Simulation summary

TASK on r2SCAN geometries run on Ta-substituted β-Ga2O3 (C2/m, Ta on Ga sites, Ta/(Ta+Ga) = 8.33 at.%, 3.2×10²¹ cm⁻³), dopants: neutral and periodic, site neighbors: 6 O, lattice: undoped r2SCAN, site symmetry: m, SOC: off (remark: not checked against measurements; dopant states pin the Fermi level, so the carrier count is an estimate) finished: magnetic moment per dopant atom = 1.61 μB, atom-resolved magnetic moment M(Ta) = 1.18 μB, magnetic moment μ_NN on the neighbors of Ta = -0.09 μB
rev-vdW-DF2 run on SiH2CH3 on Si-terminated NiSi2(111) with 15.6 Ni atoms per nm² preadsorbed, slab area 1.15 × 10⁻¹⁴ cm² per cell finished: d(Si_ads–Ni_surf), shortest = 2.32 Å, d(H_ads–Ni_surf), shortest = 1.65 Å, longest C-H bond length in the adsorbate = 1.14 Å, C-Si bond length of the adsorbed species = 1.90 Å, longest Si-H bond length in the adsorbate = 1.65 Å
HSE06-D3(BJ)//r2SCAN+rVV10 with a ωB97M-V cluster correction run on (0001) face of beta-Si3N4 bearing 6.0 fluorine atoms and 6.0 NH groups per square nanometer, etch step (*N)2(*NH)SiF + HF(g) + HF(g) → (*N)(*NH)SiF2 + *NH + HF(g) (HF breaking the Si-N back bond (to *N), with a second HF as the proton's relay), simulation box with 1.50 nm² in-plane area (remark: r2SCAN+rVV10 missed its lab check on barriers; the saddle may be that of another motion) finished: energy barrier from the adsorbed reactants to the transition state = 0.99 eV, E_TS (relative to separated reactants) = 0.38 eV, effective activation energy E_a,eff (largest rise from any state to any subsequent state, desorption included) = 0.99 eV
HSE06 on r2SCAN geometries run on amorphous oxide of In and Ga in the atomic ratio 3:1, O atom (neighbours Ga at 1.85 Å (which has 4 O), Ga at 1.94 Å (5 O), In at 2.09 Å (5 O); 2.83 Å from the defect) at an O vacancy holding one H (charge +1; as H on metal; the missing O was bonded to 3 In; nearest metals In at 2.2 Å, In at 2.5 Å, In at 2.6 Å, In at 2.8 Å and Ga at 3.0 Å) (remark: such values missed their lab check; a learned potential made the glass) finished: C_Q (e²qQ/h) of ¹⁷O = 5.87 MHz, asymmetry η_Q of the quadrupole coupling tensor = 0.06
HSE06 run on wurtzite GaN, Tc atom occupying a Ga lattice site, charge +1, spin 1/2, about Cs symmetry, nucleus: Tc with 4 N at 1.92 to 2.01 Å, part of the defect and with the most spin finished: site spin magnetisation (Voronoi-cell integration) = 0.788 electrons, N_s↑ − N_s↓ in the atom's PAW sphere = 0.004 electrons, PAW-sphere p spin population of the atom = -0.002 electrons, d contribution to the site's PAW-sphere spin magnetisation = 0.740 electrons
r2SCAN run on AlOs in Pm-3m, free-standing 0.45 nm thick (100) film, 3 atomic layers, Al-terminated on both sides, T = 300 K, transport along [010] (remark: not checked against measurements; the relaxation wasn't fully converged; magnetic here, unlike the bulk, perhaps spuriously) finished: ballistic conductance per width G/W at -0.2 eV relative to the Fermi level = 3.99 G₀/nm, ballistic conductance per width G/W at -0.1 eV relative to the Fermi level = 3.88 G₀/nm, ballistic conductance per width G/W at +0.1 eV relative to the Fermi level = 3.54 G₀/nm, ballistic conductance per width G/W at +0.2 eV relative to the Fermi level = 3.48 G₀/nm
HSE06 run on rutile SnO2 in P42/mnm, S atom occupying an O lattice site, total magnetic moment 0 μB for q = +2 and 1 μB for q = +1, metastable configuration at q = +2 (remark: one charge is never the lowest (negative U); a lower electronic state was found; one vibration describes it poorly; from an extrapolated curve; such values missed their lab check) finished: Huang-Rhys parameter for charge state +1, from the relaxed geometry of charge state +2 = 89
G0W0@ωB97X-D3(BJ)//ωB97X-D3(BJ) run on gaseous WF6(PMe3), name: hexafluoro(trimethylphosphine)tungsten (remark: not checked against measurements) finished: binding energy of occupied level 19 counted down from the HOMO, degenerate levels counted once = 17.6 eV, binding energy of occupied level 20 counted down from the HOMO, degenerate levels counted once = 19.2 eV, binding energy of occupied level 21 counted down from the HOMO, degenerate levels counted once = 23.6 eV, binding energy of occupied level 22 counted down from the HOMO, degenerate levels counted once = 25.6 eV, binding energy of occupied level 23 counted down from the HOMO, degenerate levels counted once = 35.7 eV, binding energy of occupied level 24 counted down from the HOMO, degenerate levels counted once = 36.6 eV
RPBE//rev-vdW-DF2 run on Ni(tmeda)Cl2 adsorbed on Al/Ni-terminated NiAl(110) precovered with 7.3 CH3 per nm², 1.64 nm² cell, tmeda: tetramethylethylenediamine (remark: the same calculation in rev-vdW-DF2 missed its lab check on clean surfaces; may be bound too weakly, as this method favours another spin) finished: adsorbate binding energy (negative = attractive) = 0.95 eV, shift in adsorption energy vs. the clean surface (positive if weaker) = 1.03 eV
r2SCAN+rVV10 run on (2×1) reconstruction of clean Si(001), band of the Sn-B stretch of BH2 bonded to Si and Sn (one mode per cell) at the reacting site after the step BH3(g) → BH2* + H* (at the two atoms of one dimer (bare Si and bare Sn)), computational cell 2.4 nm² in area (remark: the product may have lower forms) finished: bond length averaged over the stretching bonds = 2.204 Å, bond-parallel Cartesian force constant k_∥ between the two bonded atoms = 7.6 eV/Å²
ωB97M-V/SMD//B3LYP-D4 run on Ge–Ge bond scission by HF2⁻ in water for the germanium model cluster GeH2(GeH3)–GeH3, 1 explicit waters beyond the reactants, c(etchant) = 1 mol/L, direct, no adduct (remark: this method missed its lab check; with so few waters the separated reactants lie too high, so the etchant seems too reactive) finished: ΔE_elec of the reactant complex vs. separated reactants = -15.8 kJ/mol, electronic energy of the transition state relative to the separated reactants (2 Ge-F bonds form, Ge-Ge breaks and H transfer) = 100.1 kJ/mol, ΔE_el(separated reactants → product complex) = -11.4 kJ/mol
PBEsol run on α-cristobalite SiO2(101) with a single-silanol density of 4.9 nm⁻², band of the symmetric C-H stretch of CH3 bonded to C (one mode per cell) at the reacting site after the step O-H* + SiMe3(OEt) → O-SiMe2(OEt)* + CH4, computational cell 1.6 nm² in area (remark: not checked against measurements; the product may have lower forms) finished: surface-normal component of the infrared intensity per cell = 0.3 km/mol
harmonic transition-state theory on rev-vdW-DF2 run on SiCl4* → SiCl3* + Cl* on the Si-terminated tetragonal MoSi2(112) surface with 1.8 C6H6/nm² preadsorbed, slab area 1.65 × 10⁻¹⁴ cm² per cell (remark: this method missed its lab check on clean surfaces' barriers; may be too fast, as any rise to the separated fragments isn't counted) finished: 200 °C forward rate constant, log10(k/s⁻¹) = 5.2, 300 °C forward rate constant, log10(k/s⁻¹) = 6.4, 400 °C forward rate constant, log10(k/s⁻¹) = 7.3, log₁₀ of the reaction probability per gas-surface collision at 300 °C, without blocking by the layer = -4.8
r2SCAN run on W in Im-3m, ordered alloy with Sn on 1 of 16 W sites, W15Sn (Pm-3m), neutral cell, [100] uniaxial tension with lateral and shear stresses relaxed finished: d(W–W) (most elongated W–W bond, tensile strain ε = 0%) = 3.237 Å, d(W–W) (most elongated W–W bond, tensile strain ε = 1%) = 3.272 Å, d(W–W) (most elongated W–W bond, tensile strain ε = 2.5%) = 3.326 Å, d(W–W) (most elongated W–W bond, tensile strain ε = 5%) = 3.417 Å, d(W–W) (most elongated W–W bond, tensile strain ε = 7.5%) = 3.510 Å, d(W–W) (most elongated W–W bond, tensile strain ε = 10%) = 3.607 Å
HSE06-D3(BJ) on r2SCAN+rVV10 geometries run on single-layer GaS stacked on polar single-layer Ga2Te3 with the α-In2Se3 structure, 30°-twisted 2×2-on-√3×√3 heterostructure, misfit strain in the polar layer, its tetrahedral side in contact, its dipole directed toward GaS (remark: not checked against measurements) finished: vacuum-to-vacuum electrostatic potential step (top minus bottom) = 0.899 V
r2SCAN-D4/SMD//B3LYP-D4 run on the aqueous cleavage of the Si-B bond of SiH2(OH)-BH3⁻ (a cluster model of boron-doped silicon) by acid hydrolysis with H3O⁺, 3 further explicit waters, etchant at 1 mol/L, direct path with no adduct (remark: this method missed its lab check; the change with temperature is unreliable; probably too high, as the hydronium must stay beside the bond) finished: log10 of the per-bond transition state theory rate in s⁻¹ at 80 °C in 1 M etchant = 2.6, log10 of the per-bond transition state theory rate in s⁻¹ at 160 °C in 1 M etchant = 2.9
r2SCAN run on amorphous Ta36Si14N50 with one added Ta atom, initially placed in the largest voids and relaxed, averaged over sites (remark: not checked against measurements; a learned potential made the glass; an estimate, as the glass settled further at some sites; the glass settled further at some sites) finished: solution energy with bulk tantalum as the reference state = -0.19 eV
HSE06 ΔSCF on r2SCAN+rVV10 geometries run on hydroxylated monoclinic ZrO2(-111), with 4.5 bridging OH per nm², I atom (bonded to Si, and to Zr of the surface; accepting 2 H bonds from O) of intact adsorbed SiH2I2, coverage 0.75 per nm² (remark: not checked against measurements; at best metastable, as a reacted form is lower; a bond of the surface opens) finished: I 3d5/2 core-level shift (CLS) from the line of I bound to Si in gas-phase SiH2I2 = -3.04 eV
PBEsol on HSE06 geometries run on sapphire (Al2O3), Rh interstitial, charge +1, spin 1, about S6 symmetry, nucleus: Al with 6 O at 1.82 to 2.09 Å and 1 Rh at 2.24 Å, 2.24 Å from the atom with the most spin, mean of 2 alike (remark: the isotropic part lacks core polarization) finished: isotropic component of the aluminum-27 hyperfine interaction = -13.5 MHz, ²⁷Al dipolar hyperfine coupling b (A_∥ = a_iso + 2b) = 0.79 MHz
DD-RSH-CAM run on rock salt PbSe, Br atom occupying a Se lattice site (remark: a further charge may be stable; this method missed its lab check) finished: highest thermodynamically stable charge state = 1 e, lowest charge state that is stable = 0.00 e
RPBE on r2SCAN geometries run on TaSi2 in P6222, vacancy-mediated migration of Hf, on the Ta sublattice, in a pair with one Ta vacancy (remark: not checked against measurements; an upper bound; activation energies built on it missed their lab check) finished: migration energy along [001] = 5.41 eV, E_m (3D), upper bound = 5.43 eV, highest saddle-point energy for solute jumps, relative to the most stable solute–vacancy pair = 4.65 eV
PBEsol on HSE06 geometries run on 4H-SiC, Ca atom occupying a Si lattice site, 4H polytype, charge -1, spin 1/2, on the quasi-cubic site of Si, about Cs symmetry, nucleus: Si with 4 C at 1.86 to 1.90 Å, 1.86 Å from the atom with the most spin, mean of 3 alike finished: site spin magnetisation (Voronoi-cell integration) = 0.007 electrons
r2SCAN-D4/SMD//B3LYP-D4 run on silicon oxidation by aqueous H2O2 in the cluster approximation (Si-Si bond of Si(SiH3)F2-SiH3), c(etchant) = 1 mol dm⁻³, one-step oxidation, no extra explicit water molecules (remark: this method missed its lab check) finished: reactant-complex free energy at 25 °C, referenced to the free reactants = 23.6 kJ/mol, relative free energy of the product complex (PC) at 25 °C, with the sum of the isolated reactants set to zero = -525.2 kJ/mol
rev-vdW-DF2 on r2SCAN+rVV10 geometries run on Si2N2O in the amorphous state, reaction Si-N + CH3OH → Si-OCH3 + H-N of one molecule with one Si-N bond, for one 1.72 Å bond between the attacked Si (bound to 1 O, 3 N) and the leaving N (bound to 3 Si, at 87° and 122° to the bond), selected for a low-energy transition state (remark: the same calculation in r2SCAN+rVV10 missed its lab check on reaction energies; a learned potential made the glass; the attacked bond doesn't fully break) finished: energy of reaction from the separated gas molecule and glass, negative when energetically favored = 0.28 eV
HSE06 run on cuprite Cu2O, H interstitial adjacent to a Na atom occupying a Cu lattice site, most stable configuration of each charge state (remark: not checked against measurements) finished: lowest principal elastic dipole moment at charge +1 and E_F = E_v (positive sign: defect expands the lattice) = 6.5 eV, intermediate principal double-force moment of the defect (elastic dipole, positive = expansive), charge +1, Fermi level at the top of the valence band = 7.1 eV, maximum principal elastic dipole, charge +1, E_F − E_VBM = 0 (positive for expansion) = 10.1 eV
PBE0-D3(BJ)//ωB97X-D3(BJ) run on reactant complex of the gas-phase abstraction Rh(EtCp)(chd) + OH → Rh(cyclo[CH2CHCHCHCHCH])(EtCp) + H2O, doublet; chd: 1,3-cyclohexadiene (remark: not checked against measurements) finished: H_rel (298 K, separated reactants as zero) = -123.6 kJ/mol
r2SCAN on HSE06 geometries run on wurtzite AlN in P63mc, interstitial N next to interstitial N, charge +1, spin 1/2, about C1 symmetry, nucleus: Al with 5 N at 1.78 to 2.28 Å, 2.28 Å from the atom with the most spin (remark: the isotropic part lacks core polarization) finished: isotropic component of the aluminum-27 hyperfine interaction = 20.0 MHz, ²⁷Al dipolar hyperfine coupling b (A_∥ = a_iso + 2b) = 1.90 MHz
DD-RSH-CAM run on Ge4SeS3 in P-1, P atom occupying a S lattice site, atomically ordered alloy, substitution at the 2i Wyckoff site, 3 neighbouring Ge atoms, average site–Ge distance 2.44 Å (remark: this method missed its lab check) finished: highest thermodynamically stable charge state = 0.00 e, lowest charge state that is stable = -1 e
r2SCAN run on amorphous oxide of Ga and Zn in the atomic ratio 2:1, O atom (bonded to 3 Ga; 3.20 Å from the defect) at interstitial H (charge -1; as H on metal; nearest metals Ga at 1.6 Å, Ga at 2.7 Å, Zn at 2.8 Å, Zn at 3.0 Å and Ga at 3.0 Å) (remark: not checked against measurements; a learned potential made the glass; usually not the lowest form at this charge; includes a lasting rearrangement of the glass; without the cell's charged background, about 0.2 eV higher per unit of positive charge; with the core hole its sign may differ) finished: initial-state O 1s core-level shift (CLS) from the mean O binding energy in the defect-free film = 0.74 eV, defect-induced initial-state shift in the O 1s binding energy of the same atom = 0.15 eV
optB88-vdW//rev-vdW-DF2 run on surface Co(CO)3(NO) splitting into Co(CO)3 and NO, all adsorbed, on Al/Co-terminated CoAl(110) precovered with 4.4 CO per nm², slab area 0.91 × 10⁻¹⁴ cm² per cell (remark: the same calculation in rev-vdW-DF2 missed its lab check on clean surfaces' barriers; the saddle has no imaginary mode on a rigid slab; the clean surface's value is doubtful) finished: change in transition-state energy from the clean surface, with both energies relative to the gas = 0.41 eV
optB88-vdW//rev-vdW-DF2 run on reaction Ir(CH2CHCHCH2)(Cp)* → Ir(cyclo[CCHCHCHCH])(CH2CHCHCH2)* + H* on Ir(211) precovered with 1.6 (Cp) per nm², slab area 1.82 × 10⁻¹⁴ cm² per cell (remark: the same calculation in rev-vdW-DF2 missed its lab check on clean surfaces' barriers; the barrier may be too high, as the path starts above the reactants' lowest state) finished: forward activation barrier from the adsorbed reactant = 1.11 eV, E_a,app (from the gas-phase reactant) = -2.74 eV, change in transition-state energy from the clean surface, with both energies relative to the gas = 1.20 eV
RPBE//rev-vdW-DF2 run on H2O* + O* → 2 OH* on the Si/Ti-terminated Ti5Si3(0001) surface (remark: not checked against measurements; the program warned about an electronic state; an adsorbed atom has sunk below the surface) finished: ΔE_rxn (species adsorbed separately) = -0.42 eV